{"compound": "methylated amorphous SiO2 (a model of SiOCH), with 2.8 Si-CH3 and 1.4 OH per nm²", "system": "reaction O-H* + Ru(tmm)(CO)3 → O-Ru(CO)3(tmm·H)* (Ru(tmm)(CO)3 = tricarbonyl(trimethylenemethane)ruthenium) at a full inhibitor layer of butyltrihydroxysilane (bound by Si(nBu)(OH)3 → SiC4H11O3* + H*; 2.8 per nm²), 1.45 nm² cell, gas at 10 Pa", "method": "transition-state theory on HSE06-D3(BJ)//r2SCAN+rVV10", "remark": "not checked against measurements; from a constrained structure, not a true saddle; one patch of a glass that a learned potential made; the slab may have a lower form; the true top may be higher; with estimated vibrations", "log10(k/s⁻¹) from the adsorbed state at 250 °C": -9.4}
{"compound": "NH₂/NH-terminated amorphous Si₃N₄ (4.3 NH₂/nm², 4.3 NH/nm²)", "system": "reaction Mo(CO)6 → MoC6O6(NH2)* (in which the surface's Si-N bond parts, with what it took from the surface in brackets) at a full inhibitor layer of 1,2,4-triazole (bound by triazole + NH2* → C2H2N3* + NH3; 3.4 per nm²), less one molecule per cell,, A = 1.16 nm², P = 10 Pa", "method": "transition-state theory on HSE06-D3(BJ)//r2SCAN+rVV10", "remark": "not checked against measurements; its edge-sharing tetrahedra may be unusually reactive; one patch of a glass that a learned potential made; the slab has a lower form; with estimated vibrations", "log10(k/s⁻¹) from the adsorbed state at 250 °C": -8.1}